DFT results

crystal	symmetry	functional	remark	top optical phonon [cm⁻¹]
CaCd2Zn2Se5	R3m	PET-OMAD-S (machine-learned potential)	without LO-TO splitting	268